Calculated properties

Q: What does r2SCAN+U give for Sc3TiO6 [P-1]?
A: The first-neighbor distance r(Ti–O) is 1.99 Å and the first-neighbor distance r(Sc–O) is 2.04 Å.

Task: estimate the r2SCAN+rVV10 result for Cs2YbCl4 [I4/mmm].
Answer: first-neighbor distance r(Yb–Cl) 2.66 Å and first-neighbor distance r(Cs–Cl) 3.40 Å

Task: estimate the r2SCAN result for Mg3SeS2 [Cc].
Answer: first-neighbor distance r(Mg–S) 2.45 Å and first-neighbor distance r(Mg–Se) 2.55 Å

Task: estimate the r2SCAN result for Ag3HfF7 [Cm].
Answer: first-neighbor distance r(Hf–F) 2.03 Å and first-neighbor distance r(Ag–F) 2.28 Å

Q: What does r2SCAN give for Sc2S [P4/nmm]?
A: The first-neighbor distance r(Sc–S) is 2.54 Å.

Task: estimate the r2SCAN result for Mg2ScSbO6 [R3].
Answer: first-neighbor distance r(Sb–O) 1.97 Å, first-neighbor distance r(Mg–O) 2.03 Å and first-neighbor distance r(Sc–O) 2.05 Å

Q: What does r2SCAN+rVV10 give for Ag3InGa2Se6 [I-4]?
A: The first-neighbor distance r(Ga–Se) is 2.41 Å, the first-neighbor distance r(In–Se) is 2.59 Å and the first-neighbor distance r(Ag–Se) is 2.62 Å.

Q: What does r2SCAN give for Na3NiH5 [Cmcm]?
A: The first-neighbor distance r(Ni–H) is 1.52 Å and the first-neighbor distance r(Na–H) is 2.23 Å.